Simulation summary

r2SCAN run on YIr3B2 (yttrium iridium boride) (space group P6/mmm) finished: position of the reflectivity dip = 690 nm, dip reflectivity R_dip = 51 %